Computed values

Li2ZrN2 [P-3m1] (-1.6% biaxial strain parallel to (0001)) was studied in PBEsol, where its a-axis lattice constant equals 3.207 Å, its unit-cell edge length c equals 5.469 Å, its mass per unit volume equals 4.538 g/cm3, its nearest-neighbor distance averaged over all atoms equals 2.079 Å, its shortest N–neighbor distance in the first coordination shell equals 2.043 Å and its longest N bond length in the first coordination shell equals 2.219 Å. Measurements on unstrained Li2ZrN2 (P-3m1) find a = 3.282, c = 5.46 Å.
zinc-blende GaSb [F-43m] was studied in PBEsol, where its a-axis lattice constant equals 6.107 Å, its mass per unit volume equals 5.583 g/cm3, its nearest-neighbor distance averaged over all atoms equals 2.645 Å, its shortest Ga–neighbor distance in the first coordination shell equals 2.645 Å and its longest Ga bond length in the first coordination shell equals 2.645 Å. In the lab, GaSb (F-43m) shows a = 6.096 Å (zincblende, 298 K) and a density of 5.6 g/cm³.
Within r2SCAN, hexagonal diamond Si (+3% biaxial strain parallel to (0001)) is found to have an a-axis lattice constant of 3.945 Å, a unit-cell edge length c of 6.284 Å, a mass per unit volume of 2.203 g/cm3, a nearest-neighbor distance averaged over all atoms of 2.377 Å, a shortest Si–neighbor distance in the first coordination shell of 2.377 Å and a longest Si bond length in the first coordination shell of 2.402 Å. In the lab, unstrained Si (cubic, Fd-3m) shows a density of 2.33 g/cm³ (298 K). In the lab, unstrained Si (δ-Si, α-La type, P63/mmc) shows a = 3.8, c = 6.28 Å (decompressed from β-Si).
purple plague (AuAl2) [Fm-3m] was studied in PBEsol, where its a-axis lattice constant equals 6.003 Å, its mass per unit volume equals 7.704 g/cm3, its nearest-neighbor distance averaged over all atoms equals 2.599 Å, its shortest Al–neighbor distance in the first coordination shell equals 2.599 Å and its longest Al bond length in the first coordination shell equals 2.599 Å. When it is measured, a = 5.999 Å (CaF2 type) and the density is 7.5 g/cm³ (C1).